First-principles data

According to DFT-PBEsol, Ta4N5 (I4/m) has a formation energy from the elements of -1.29 eV atom⁻¹.

According to DFT-r2SCAN, GaInPAs (P3m1) (remark: doubtful: it includes the strain energy of another functional's geometry) has a formation energy from the elements of -0.39 eV atom⁻¹.

According to PBE+D3(BJ), Zn₃Hg₂CdTe₆ (Cm) (remark: doubtful: it includes the strain energy of another functional's geometry) has a formation energy from the elements of -0.27 eV atom⁻¹.

At the PET-OMat-S (machine-learned potential) level, WHfC2 (R-3m) shows a formation energy from the elements of -0.48 eV atom⁻¹.

At the PET-OMat-S (machine-learned potential) level, Hg4As (R-3m) (remark: doubtful: it relaxed to a cell whose proportions differ from the given one's by over 8%) shows a formation energy from the elements of 0.20 eV atom⁻¹.

According to DFT-PBEsol, D03 GaFe₃ (Fm3̄m) (ferromagnetic) has a formation energy from the elements of -0.11 eV atom⁻¹.

According to DFT-PBEsol, Sn3Ge5 (P3m1) has a formation energy from the elements of 0.08 eV atom⁻¹.

According to DFT-r2SCAN, Y₂CH₂ (I4̄m2) has a formation energy from the elements of -0.34 eV atom⁻¹.

At the DFT-r2SCAN level, Ni₂PtMn (R3̄m) (remark: not the ground state; doubtful: it includes the strain energy of another functional's geometry) shows a formation energy from the elements of -0.08 eV atom⁻¹.

At the r2SCAN+rVV10 level, WMo3Te8 (Imm2) (remark: doubtful: it includes the strain energy of another functional's geometry) shows a formation energy from the elements of -0.24 eV atom⁻¹.

According to DFT-PBE, Ga3AsSb2 (Cc) (Cc order) (remark: doubtful: it includes the strain energy of another functional's geometry) has a formation energy from the elements of -0.20 eV atom⁻¹.

At the DFT-PBE level, GaIn₂ (P6̄2m) shows a formation energy from the elements of 0.04 eV atom⁻¹.